First-principles data

[SevenNet-0 (machine-learned potential)] TiHf₃O₈ (C2/m): average volume per atom = 12.2 Å³ per atom